Relaxed structures from a DFT study of a Ge dangling bond (backed by three Ge) near the interface of GeO2 on Ge(001)

They can include metastable forms and reference structures, such as a clean host or a free molecule. Learned potentials proposed many of the starting structures, and made any amorphous part.

A reaction's end (Ge124H8O64), relaxed in r2SCAN:
196
Lattice="11.3532 0 0 0 11.3532 0 0.4811 -0.3806 28.5721" pbc="T T T"
H 0.206 5.257 0.142
H 4.388 9.305 0.101
O 4.878 4.966 0.166
O 5.787 0.546 0.589
O 3.135 2.835 0.85
O 8.489 8.323 0.846
O 11.341 5.439 1.085
Ge 7.213 1.335 1.32
Ge 2.043 7.445 1.298
Ge 9.762 9.482 1.341
Ge 1.961 1.639 1.469
Ge 4.239 4.05 1.545
Ge 3.869 9.173 1.514
Ge 10.1 4.26 1.63
Ge 7.428 7.115 1.666
Ge 0.2 8.389 2.66
Ge 3.059 11.178 2.73
Ge 8.599 11.181 2.688
Ge 0.157 2.679 2.818
Ge 5.916 2.798 2.812
Ge 2.904 5.638 2.785
Ge 5.717 8.337 2.891
Ge 8.714 5.614 3.064
Ge 10.048 1.226 4.156
Ge 4.494 1.269 4.163
Ge 1.518 4.187 4.214
Ge 7.181 9.841 4.191
Ge 1.516 9.877 4.163
Ge 7.239 4.163 4.337
Ge 4.374 6.896 4.307
Ge 10.224 7.047 4.282
Ge 3.013 2.726 5.543
Ge 8.691 2.687 5.631
Ge 2.949 8.42 5.602
Ge 8.677 8.45 5.59
Ge 0.107 11.228 5.632
Ge 5.796 5.536 5.738
Ge 0.184 5.574 5.712
Ge 5.848 11.253 5.668
Ge 1.567 1.327 6.984
Ge 7.266 7.018 7.027
Ge 4.393 9.821 7.031
Ge 7.273 1.301 7.081
Ge 4.382 4.093 7.091
Ge 10.088 4.133 7.059
Ge 1.597 6.998 7.094
Ge 10.061 9.826 7.08
Ge 2.973 -0.095 8.414
Ge 8.659 5.577 8.435
Ge 8.673 -0.106 8.515
Ge 0.177 2.727 8.456
Ge 5.836 2.704 8.486
Ge 3.002 5.56 8.504
Ge 5.836 8.416 8.454
Ge 11.492 8.396 8.479
Ge 1.585 9.83 9.849
Ge 4.385 1.292 9.869
Ge 10.123 1.316 9.9
Ge 1.57 4.136 9.912
Ge 7.254 4.171 9.859
Ge 4.446 6.986 9.896
Ge 10.066 6.969 9.887
Ge 7.232 9.826 9.913
Ge 0.195 -0.129 11.291
Ge 5.77 -0.119 11.302
Ge 3.011 2.716 11.322
Ge 8.7 2.786 11.262
Ge 5.845 5.549 11.312
Ge 11.487 5.56 11.302
Ge 3.017 8.436 11.275
Ge 8.657 8.39 11.315
Ge 7.198 1.394 12.589
Ge 1.584 7.006 12.65
Ge 1.621 1.254 12.735
Ge 7.234 6.967 12.742
Ge 10.127 9.808 12.694
Ge 4.418 4.153 12.751
Ge 10.098 4.156 12.762
Ge 4.38 9.831 12.786
Ge 8.625 -0.035 13.896
Ge 11.566 2.682 14.1
Ge 2.963 5.605 14.097
Ge 11.582 8.384 14.138
Ge 5.849 2.726 14.159
Ge 8.679 5.602 14.178
Ge 5.783 8.367 14.161
Ge 2.991 -0.118 14.289
Ge 7.32 9.858 15.322
Ge 10.061 1.242 15.384
Ge 1.628 4.117 15.502
Ge 7.26 4.168 15.583
Ge 4.276 7.019 15.629
Ge 10.184 6.961 15.581
Ge 4.522 1.265 15.665
Ge 1.558 9.771 15.737
Ge 9.171 8.944 16.584
Ge 10.893 10.763 16.734
Ge 8.945 2.877 16.795
Ge 6.036 -0.223 16.904
Ge 3.337 3.038 16.926
Ge 11.357 5.258 16.906
Ge 5.641 5.463 16.898
O 10.103 4.085 17.328
Ge 2.959 8.398 17.286
O 4.496 4.252 17.536
H 6.92 0.623 17.818
O 6.377 6.45 18.191
O 8.415 8.831 18.199
H 0.588 5.613 18.253
O 10.815 0.155 18.361
O 8.467 2.159 18.351
O 2.519 2.486 18.4
Ge 4.708 9.732 18.389
O 2.109 7.408 18.572
O 3.97 -0.241 19.233
O 10.689 7.478 19.354
O 6.753 3.926 19.569
Ge 9.214 8.395 19.687
O 5.516 8.763 19.65
O 1.13 9.716 19.668
Ge 8.259 3.041 19.836
Ge 6.366 7.238 19.758
Ge 0.978 7.979 19.795
Ge 11.106 10.776 19.911
Ge 2.625 2.99 20.067
O 9.647 4.032 20.188
O 3.857 4.204 20.291
O 1.138 3.789 20.481
O 7.969 7.47 20.467
O 9.748 9.838 20.535
Ge 5.517 4.429 20.727
Ge 3.994 0.256 20.895
O 11.562 0.704 20.966
O 5.657 6.156 20.956
O 2.903 1.597 21.078
O 8.059 1.938 21.175
O 5.626 0.71 21.33
Ge 10.97 3.895 21.32
O 1.287 7.55 21.463
O 3.523 10.248 21.868
Ge 6.585 1.933 22.119
O 5.882 3.54 22.191
O 10.902 5.407 22.151
Ge 11.273 1.078 22.647
O 10.69 2.718 22.568
O 5.731 8.454 22.553
Ge 0.465 6.725 22.782
Ge 4.451 9.525 23.149
O 10.096 -0.033 23.243
O 3.395 2.889 23.625
O 10.497 7.585 23.604
O 1.33 0.975 23.678
O 7.748 6.453 23.665
Ge 6.154 7.2 23.732
O 6.988 1.551 23.757
O 4.713 6.16 23.905
O 1.743 6.253 23.89
O 3.244 8.641 24.049
H 3.945 3.555 24.055
O 5.037 10.845 24.139
Ge 3.236 6.959 24.509
Ge 2.104 2.244 24.599
Ge 9.27 6.764 24.579
O 7.937 10.378 24.62
Ge 6.57 0.118 24.654
Ge 9.541 -0.267 24.892
O 0.914 3.496 24.854
O 10.054 5.291 25.134
O 6.045 8.238 25.154
O 10.462 9.786 25.583
H 9.532 1.001 25.721
O 2.805 1.561 26.047
Ge 11.258 4.341 25.977
O 8.75 7.659 26.006
O 3.189 6.774 26.249
O 6.416 0.68 26.304
Ge 7.1 8.015 26.514
O 1.688 10.245 26.451
O 0.531 7.746 26.839
O 10.396 3.096 26.867
Ge 11.544 9.457 26.885
Ge 2.654 0.181 27.093
O 1.03 5.116 27.109
O 6.437 6.577 27.239
Ge 1.843 6.698 27.389
O 6.899 9.449 27.492
O 4.187 10.776 27.47
H 9.71 6.114 27.614
Ge 5.929 10.93 27.56
O 7.917 4.157 27.711
Ge 9.292 3.194 28.246
H 10.139 6.012 28.211
O 10.838 9.884 28.431
O 1.772 0.657 28.526
O 8.662 1.558 28.526
Ge 6.903 5.399 28.453

A reaction's end (Ge124H8O64), relaxed in r2SCAN:
196
Lattice="11.3532 0 0 0 11.3532 0 0.4811 -0.3806 28.5721" pbc="T T T"
H 0.206 5.256 0.14
H 4.387 9.306 0.1
O 4.877 4.966 0.167
O 5.786 0.547 0.589
O 3.135 2.834 0.85
O 8.488 8.323 0.846
O 11.345 5.435 1.085
Ge 7.212 1.336 1.32
Ge 2.042 7.445 1.298
Ge 9.762 9.482 1.341
Ge 1.961 1.638 1.469
Ge 4.239 4.05 1.545
Ge 3.868 9.172 1.515
Ge 10.101 4.259 1.63
Ge 7.428 7.115 1.666
Ge 0.199 8.389 2.66
Ge 3.059 11.178 2.73
Ge 8.598 11.181 2.688
Ge 0.156 2.678 2.819
Ge 5.915 2.798 2.812
Ge 2.903 5.637 2.785
Ge 5.717 8.336 2.891
Ge 8.715 5.614 3.063
Ge 10.047 1.225 4.156
Ge 4.494 1.269 4.163
Ge 1.518 4.187 4.214
Ge 7.181 9.841 4.191
Ge 1.515 9.877 4.163
Ge 7.239 4.163 4.336
Ge 4.374 6.895 4.306
Ge 10.224 7.047 4.282
Ge 3.012 2.725 5.543
Ge 8.691 2.687 5.63
Ge 2.948 8.42 5.601
Ge 8.676 8.45 5.59
Ge 0.107 11.227 5.633
Ge 5.795 5.536 5.738
Ge 0.183 5.574 5.712
Ge 5.847 11.253 5.668
Ge 1.566 1.327 6.984
Ge 7.266 7.017 7.027
Ge 4.393 9.821 7.031
Ge 7.273 1.3 7.081
Ge 4.381 4.093 7.09
Ge 10.087 4.133 7.059
Ge 1.597 6.998 7.094
Ge 10.061 9.825 7.08
Ge 2.972 -0.095 8.414
Ge 8.658 5.577 8.435
Ge 8.672 -0.106 8.515
Ge 0.176 2.726 8.456
Ge 5.836 2.704 8.485
Ge 3.001 5.56 8.504
Ge 5.835 8.416 8.454
Ge 11.492 8.396 8.479
Ge 1.585 9.83 9.849
Ge 4.384 1.292 9.869
Ge 10.123 1.316 9.9
Ge 1.57 4.136 9.912
Ge 7.254 4.17 9.859
Ge 4.446 6.985 9.896
Ge 10.065 6.969 9.886
Ge 7.232 9.825 9.913
Ge 0.195 -0.13 11.291
Ge 5.77 -0.119 11.301
Ge 3.01 2.716 11.321
Ge 8.699 2.786 11.262
Ge 5.845 5.549 11.312
Ge 11.487 5.559 11.302
Ge 3.017 8.435 11.275
Ge 8.657 8.39 11.315
Ge 7.197 1.394 12.589
Ge 1.584 7.006 12.65
Ge 1.621 1.253 12.735
Ge 7.234 6.967 12.742
Ge 10.126 9.808 12.694
Ge 4.418 4.153 12.751
Ge 10.098 4.155 12.762
Ge 4.38 9.831 12.786
Ge 8.625 -0.036 13.896
Ge 11.566 2.681 14.099
Ge 2.962 5.604 14.097
Ge 11.581 8.384 14.138
Ge 5.849 2.726 14.159
Ge 8.679 5.601 14.178
Ge 5.783 8.367 14.161
Ge 2.991 -0.118 14.288
Ge 7.32 9.858 15.322
Ge 10.06 1.242 15.384
Ge 1.627 4.117 15.502
Ge 7.26 4.168 15.582
Ge 4.275 7.019 15.628
Ge 10.184 6.961 15.58
Ge 4.522 1.264 15.665
Ge 1.557 9.771 15.736
Ge 9.171 8.943 16.584
Ge 10.893 10.763 16.734
Ge 8.944 2.876 16.794
Ge 6.036 -0.223 16.904
Ge 3.337 3.038 16.925
Ge 11.357 5.258 16.906
Ge 5.641 5.463 16.897
O 10.102 4.085 17.328
Ge 2.958 8.398 17.286
O 4.496 4.252 17.536
H 6.92 0.622 17.818
O 6.376 6.451 18.191
O 8.415 8.83 18.199
H 0.589 5.614 18.253
O 10.815 0.155 18.361
O 8.467 2.159 18.351
O 2.518 2.486 18.4
Ge 4.707 9.733 18.389
O 2.109 7.408 18.573
O 3.969 -0.241 19.233
O 10.688 7.478 19.354
O 6.753 3.927 19.569
Ge 9.214 8.395 19.687
O 5.516 8.763 19.65
O 1.129 9.716 19.668
Ge 8.259 3.041 19.836
Ge 6.365 7.238 19.758
Ge 0.978 7.979 19.795
Ge 11.105 10.777 19.911
Ge 2.624 2.991 20.067
O 9.647 4.032 20.187
O 3.857 4.204 20.29
O 1.138 3.789 20.482
O 7.968 7.47 20.467
O 9.747 9.839 20.534
Ge 5.517 4.43 20.727
Ge 3.994 0.256 20.895
O 11.561 0.705 20.966
O 5.657 6.157 20.956
O 2.903 1.598 21.078
O 8.058 1.938 21.175
O 5.626 0.711 21.33
Ge 10.97 3.896 21.319
O 1.287 7.551 21.463
O 3.523 10.249 21.868
Ge 6.584 1.933 22.119
O 5.882 3.54 22.191
O 10.901 5.408 22.151
Ge 11.273 1.079 22.646
O 10.69 2.718 22.568
O 5.73 8.454 22.554
Ge 0.465 6.726 22.783
Ge 4.451 9.525 23.149
O 10.097 -0.033 23.243
O 3.396 2.891 23.626
O 10.497 7.586 23.605
O 1.331 0.976 23.676
O 7.748 6.454 23.666
Ge 6.154 7.201 23.733
O 6.988 1.551 23.756
O 4.713 6.161 23.906
O 1.742 6.253 23.89
O 3.244 8.642 24.05
H 3.946 3.556 24.057
O 5.037 10.845 24.138
Ge 3.236 6.959 24.509
Ge 2.104 2.245 24.599
Ge 9.27 6.765 24.58
O 7.937 10.379 24.619
Ge 6.57 0.118 24.654
Ge 9.541 -0.266 24.891
O 0.914 3.496 24.854
O 10.053 5.291 25.135
O 6.046 8.239 25.155
O 10.461 9.787 25.583
H 9.532 1.002 25.719
O 2.805 1.561 26.046
Ge 11.257 4.341 25.977
O 8.75 7.658 26.008
O 3.188 6.775 26.249
O 6.416 0.68 26.304
Ge 7.101 8.015 26.515
O 1.687 10.245 26.451
O 0.529 7.746 26.839
O 10.396 3.096 26.867
Ge 11.543 9.457 26.885
Ge 2.654 0.181 27.092
O 1.029 5.116 27.109
O 6.436 6.578 27.24
Ge 1.842 6.699 27.389
O 6.9 9.45 27.493
O 4.187 10.776 27.468
H 9.715 6.118 27.616
Ge 5.929 10.93 27.559
O 7.917 4.157 27.711
Ge 9.292 3.195 28.246
H 10.137 6.008 28.217
O 10.838 9.884 28.432
O 1.772 0.657 28.525
O 8.662 1.559 28.526
Ge 6.903 5.399 28.453

A reaction's end (Ge124H8O64), relaxed in r2SCAN:
196
Lattice="11.3532 0 0 0 11.3532 0 0.4811 -0.3806 28.5721" pbc="T T T"
O 8.317 1.878 0.028
H 4.328 9.276 0.081
O 4.758 5.172 0.267
O 5.846 0.486 0.574
O 3.143 2.857 0.834
O 8.558 8.332 0.837
H 11.158 5.366 0.985
Ge 7.241 1.323 1.319
Ge 2.055 7.413 1.328
Ge 9.774 9.541 1.375
Ge 1.963 1.666 1.454
Ge 10.159 4.347 1.535
Ge 3.861 9.171 1.516
Ge 4.221 4.08 1.561
Ge 7.453 7.143 1.638
Ge 0.204 8.405 2.67
Ge 3.052 11.194 2.719
Ge 8.591 11.2 2.732
Ge 0.161 2.752 2.774
Ge 5.928 2.81 2.771
Ge 2.9 5.627 2.848
Ge 5.734 8.352 2.875
Ge 8.744 5.626 3.016
Ge 4.501 1.289 4.144
Ge 10.068 1.277 4.131
Ge 7.172 9.849 4.213
Ge 1.527 9.89 4.166
Ge 1.503 4.19 4.25
Ge 7.257 4.182 4.294
Ge 4.393 6.919 4.31
Ge 10.209 7.065 4.28
Ge 3.018 2.731 5.547
Ge 8.696 2.713 5.614
Ge 2.961 8.438 5.605
Ge 8.672 8.461 5.601
Ge 0.113 11.259 5.615
Ge 5.842 -0.075 5.668
Ge 5.817 5.544 5.721
Ge 0.169 5.597 5.721
Ge 1.572 1.337 6.987
Ge 7.268 7.025 7.033
Ge 4.396 9.843 7.036
Ge 7.28 1.324 7.07
Ge 4.393 4.109 7.079
Ge 10.08 4.151 7.063
Ge 1.6 7.016 7.091
Ge 10.065 9.854 7.068
Ge 2.973 -0.082 8.422
Ge 8.658 5.59 8.445
Ge 8.674 -0.085 8.508
Ge 0.177 2.742 8.452
Ge 5.842 2.721 8.48
Ge 3.007 5.574 8.495
Ge 0.142 8.419 8.47
Ge 5.837 8.429 8.452
Ge 4.39 1.308 9.866
Ge 10.124 1.331 9.898
Ge 1.574 4.151 9.905
Ge 7.253 4.183 9.864
Ge 4.447 6.999 9.894
Ge 10.071 6.988 9.882
Ge 1.585 9.844 9.854
Ge 7.236 9.841 9.906
Ge 0.193 -0.115 11.292
Ge 5.774 -0.106 11.298
Ge 3.013 2.731 11.316
Ge 8.701 2.799 11.263
Ge 5.843 5.562 11.314
Ge 11.492 5.576 11.298
Ge 3.017 8.446 11.276
Ge 8.66 8.405 11.31
Ge 7.2 1.405 12.588
Ge 1.624 1.269 12.731
Ge 1.587 7.016 12.654
Ge 7.237 6.982 12.739
Ge 10.126 9.819 12.694
Ge 4.415 4.164 12.751
Ge 10.101 4.171 12.76
Ge 4.383 9.843 12.783
Ge 8.625 -0.026 13.896
Ge 11.569 2.696 14.097
Ge 2.964 5.612 14.103
Ge 11.58 8.395 14.138
Ge 5.848 2.734 14.156
Ge 8.681 5.616 14.177
Ge 5.787 8.379 14.159
Ge 2.992 -0.106 14.283
Ge 7.32 9.87 15.326
Ge 10.065 1.251 15.378
Ge 1.627 4.126 15.51
Ge 7.256 4.18 15.575
Ge 4.283 7.029 15.628
Ge 10.185 6.974 15.585
Ge 4.524 1.27 15.664
Ge 1.556 9.786 15.731
Ge 9.172 8.957 16.588
Ge 10.895 10.779 16.74
Ge 8.938 2.882 16.777
Ge 6.029 -0.223 16.913
Ge 3.34 3.041 16.926
Ge 11.351 5.265 16.912
Ge 5.643 5.469 16.904
O 10.089 4.094 17.316
Ge 2.955 8.405 17.272
O 4.496 4.258 17.533
H 6.908 0.623 17.83
O 6.378 6.428 18.218
O 8.406 8.84 18.199
O 8.457 2.15 18.325
H 0.571 5.601 18.268
O 10.827 0.171 18.367
O 2.545 2.475 18.407
Ge 4.699 9.724 18.394
O 2.094 7.402 18.539
O 3.958 -0.257 19.247
O 10.677 7.482 19.344
O 6.753 3.904 19.573
O 1.129 9.708 19.648
Ge 9.209 8.407 19.686
O 5.492 8.74 19.655
Ge 8.261 3.015 19.82
Ge 6.363 7.228 19.777
Ge 0.972 7.972 19.771
Ge 11.117 10.778 19.912
Ge 2.643 2.992 20.071
O 9.655 3.996 20.165
O 3.867 4.216 20.296
O 1.145 3.772 20.472
O 7.966 7.489 20.476
O 9.751 9.848 20.53
Ge 5.531 4.407 20.742
Ge 3.995 0.247 20.905
O 11.594 0.683 20.984
O 5.695 6.133 20.994
O 2.941 1.615 21.096
O 8.066 1.901 21.15
O 5.639 0.661 21.341
Ge 10.973 3.869 21.303
O 1.298 7.532 21.433
O 3.492 10.264 21.895
Ge 6.603 1.891 22.111
O 10.894 5.401 22.095
O 5.888 3.492 22.193
O 5.671 8.43 22.523
O 10.684 2.699 22.555
Ge 11.289 1.067 22.661
Ge 0.441 6.722 22.739
Ge 4.426 9.52 23.158
O 10.137 -0.068 23.268
O 10.435 7.601 23.487
O 7.69 6.417 23.583
O 1.349 0.992 23.682
O 7.034 1.496 23.74
O 3.321 2.99 23.67
Ge 6.09 7.155 23.673
O 4.639 6.139 23.898
O 1.678 6.281 23.902
H 3.876 3.641 24.116
O 3.221 8.647 24.069
O 5.069 10.811 24.148
Ge 9.232 6.735 24.446
Ge 3.18 6.963 24.523
Ge 6.617 0.066 24.642
Ge 2.06 2.276 24.639
O 7.977 10.314 24.618
Ge 9.584 -0.33 24.913
O 0.811 3.444 24.932
O 10.075 5.294 24.977
O 6.018 8.189 25.106
O 10.505 9.718 25.611
H 9.562 0.926 25.76
O 8.729 7.595 25.922
O 2.822 1.525 26.027
Ge 11.157 4.368 26.021
O 6.484 0.623 26.297
O 3.12 6.799 26.266
Ge 7.071 7.957 26.456
O 1.722 10.18 26.504
O 10.201 3.112 26.79
Ge 11.555 9.454 26.961
Ge 2.676 0.16 27.09
O 0.994 5.078 27.117
O 6.528 6.446 27.126
H 9.275 6.405 27.08
O 0.466 7.727 27.099
Ge 1.814 6.611 27.445
O 6.869 9.358 27.474
O 4.218 10.773 27.464
Ge 5.961 10.887 27.547
O 9.701 5.824 27.744
O 7.667 3.893 28.014
H 10.351 6.429 28.123
Ge 9.266 3.19 28.28
O 1.792 0.656 28.515
Ge 6.873 5.391 28.493
O 10.814 9.972 28.463

A reaction's end (Ge124H8O64), relaxed in r2SCAN:
196
Lattice="11.3532 0 0 0 11.3532 0 0.4811 -0.3806 28.5721" pbc="T T T"
O 1.738 4.134 0.009
O 5.067 4.741 0.117
H 4.345 9.314 0.078
O 5.834 0.494 0.584
O 8.623 8.211 0.797
O 3.489 2.515 0.967
H 11.102 5.469 1.059
Ge 7.225 1.349 1.309
Ge 2.037 7.426 1.279
Ge 9.794 9.463 1.34
Ge 2.035 1.614 1.495
Ge 4.345 3.973 1.547
Ge 10.196 4.34 1.542
Ge 3.876 9.158 1.507
Ge 7.476 7.102 1.658
Ge 2.949 5.59 2.707
Ge 0.216 8.374 2.683
Ge 8.627 11.184 2.659
Ge 0.23 2.752 2.759
Ge 3.054 11.132 2.763
Ge 5.974 2.768 2.876
Ge 5.757 8.338 2.862
Ge 8.748 5.569 3.036
Ge 10.116 1.25 4.09
Ge 4.519 1.23 4.173
Ge 1.582 4.189 4.21
Ge 1.544 9.831 4.196
Ge 7.21 9.847 4.178
Ge 4.412 6.864 4.257
Ge 10.23 7.016 4.276
Ge 7.306 4.141 4.359
Ge 3.051 2.706 5.545
Ge 8.759 2.664 5.627
Ge 2.994 8.375 5.598
Ge 8.698 8.44 5.577
Ge 0.135 11.234 5.608
Ge 5.833 5.523 5.719
Ge 0.224 5.568 5.702
Ge 5.879 11.236 5.677
Ge 1.594 1.317 6.98
Ge 7.289 7.01 7.019
Ge 4.426 9.796 7.029
Ge 7.315 1.291 7.073
Ge 4.418 4.085 7.082
Ge 10.137 4.12 7.057
Ge 1.63 6.982 7.097
Ge 10.085 9.829 7.059
Ge 3.001 -0.111 8.405
Ge 8.691 5.567 8.421
Ge 0.212 2.715 8.463
Ge 5.873 2.697 8.476
Ge 3.031 5.543 8.504
Ge 0.167 8.397 8.463
Ge 5.863 8.401 8.458
Ge 8.7 11.236 8.513
Ge 1.608 9.825 9.846
Ge 4.414 1.283 9.858
Ge 10.147 1.307 9.899
Ge 1.601 4.125 9.918
Ge 7.284 4.167 9.852
Ge 4.469 6.975 9.898
Ge 10.092 6.966 9.874
Ge 7.258 9.817 9.912
Ge 0.217 -0.137 11.293
Ge 5.793 -0.126 11.298
Ge 3.04 2.704 11.32
Ge 8.723 2.781 11.259
Ge 5.87 5.54 11.311
Ge 11.511 5.557 11.297
Ge 3.036 8.428 11.274
Ge 8.682 8.382 11.312
Ge 7.218 1.391 12.586
Ge 1.643 1.248 12.735
Ge 1.601 7.004 12.653
Ge 7.254 6.963 12.741
Ge 10.145 9.801 12.696
Ge 4.441 4.146 12.751
Ge 10.119 4.154 12.759
Ge 4.398 9.827 12.784
Ge 8.641 -0.04 13.895
Ge 11.584 2.679 14.098
Ge 2.981 5.599 14.096
Ge 0.242 8.38 14.146
Ge 5.87 2.72 14.16
Ge 8.697 5.6 14.178
Ge 5.8 8.363 14.16
Ge 3.007 -0.123 14.29
Ge 7.329 9.86 15.324
Ge 10.075 1.241 15.383
Ge 1.639 4.118 15.504
Ge 7.275 4.167 15.581
Ge 4.288 7.018 15.63
Ge 10.192 6.962 15.591
Ge 4.536 1.263 15.665
Ge 1.566 9.776 15.743
Ge 9.179 8.951 16.591
Ge 10.903 10.773 16.749
Ge 8.956 2.874 16.795
Ge 3.349 3.037 16.924
Ge 11.366 5.255 16.913
Ge 5.654 5.46 16.897
Ge 6.04 11.126 16.912
O 10.123 4.069 17.338
Ge 2.964 8.399 17.287
O 4.506 4.252 17.537
H 6.925 0.617 17.825
O 6.396 6.438 18.195
O 8.404 8.854 18.2
O 8.456 2.143 18.339
H 0.599 5.615 18.258
O 10.813 0.18 18.372
O 2.533 2.473 18.396
Ge 4.707 9.729 18.397
O 2.105 7.425 18.582
O 10.681 7.512 19.325
O 3.95 11.084 19.26
O 6.735 3.902 19.56
Ge 9.207 8.42 19.686
O 5.513 8.752 19.652
O 1.125 9.747 19.661
Ge 8.236 3.008 19.832
Ge 6.372 7.233 19.757
Ge 0.964 8.01 19.788
Ge 11.102 10.803 19.925
Ge 2.617 2.985 20.062
O 9.631 3.983 20.183
O 3.84 4.209 20.289
O 1.123 3.776 20.463
O 7.97 7.485 20.47
O 9.744 9.859 20.54
Ge 5.505 4.423 20.715
Ge 3.958 0.235 20.918
O 11.557 0.724 20.994
O 5.662 6.148 20.954
O 2.888 1.597 21.082
O 8.023 1.91 21.174
Ge 10.96 3.895 21.307
O 5.592 0.676 21.361
O 1.235 7.61 21.47
O 3.445 10.258 21.917
Ge 6.547 1.92 22.119
O 10.862 5.446 22.056
O 5.858 3.531 22.178
O 10.724 2.755 22.607
O 5.621 8.445 22.568
Ge 11.279 1.102 22.678
Ge 0.387 6.755 22.754
Ge 4.364 9.52 23.198
O 10.111 -0.028 23.257
O 3.412 2.884 23.627
O 7.649 6.434 23.619
O 10.4 7.585 23.575
O 1.312 1.023 23.749
Ge 6.057 7.178 23.723
O 6.932 1.556 23.764
O 4.614 6.139 23.904
O 1.649 6.27 23.866
H 3.925 3.616 23.992
O 3.18 8.633 24.131
O 4.973 10.838 24.178
Ge 9.175 6.728 24.527
Ge 3.139 6.931 24.528
O 7.887 10.374 24.548
Ge 6.522 0.111 24.646
Ge 2.115 2.302 24.63
Ge 9.469 -0.242 24.878
O 1.027 3.634 24.924
O 9.949 5.21 24.962
O 5.98 8.195 25.162
H 9.405 1.044 25.672
O 10.338 9.829 25.661
Ge 11.14 4.354 25.904
O 8.689 7.581 25.985
O 2.818 1.666 26.114
O 6.429 0.665 26.304
O 3.055 6.619 26.251
O 1.607 10.412 26.357
Ge 7.053 7.97 26.508
O 10.374 3.022 26.759
O 0.546 7.868 26.778
Ge 11.525 9.559 26.879
Ge 2.68 0.213 27.08
O 0.631 5.278 27.151
O 6.362 6.575 27.293
Ge 1.703 6.702 27.395
O 4.195 10.746 27.401
O 6.899 9.422 27.467
O 8.167 4.383 27.639
Ge 5.94 10.909 27.554
H 2.78 3.236 27.991
H 1.55 4.171 28.006
Ge 9.372 3.224 28.207
Ge 6.964 5.393 28.445
O 8.597 1.659 28.503
O 10.904 9.926 28.476
O 1.847 0.638 28.55
